Computed values

r2SCAN+SOC predicts that Th3P4-type Np₃As₄ has a DOS within ~0.4 eV of E_F of 0.784 states/eV per atom, a largest atomic spin magnetic moment of 3.049 Bohr magnetons and a maximum absolute m_orb over all atomic sites of 1.615 Bohr magnetons. Experiment gives Np3As4 (I-43d) an ordered moment of 1.74 μB (Th3P4 type, for Np).
r²SCAN gives mercury substituting for indium (Hg_In) in TiAl3-type Pd₃In (I4/mmm, #139) (1 in 8) a DOS within ~0.4 eV of E_F of 0.517 states/eV per atom.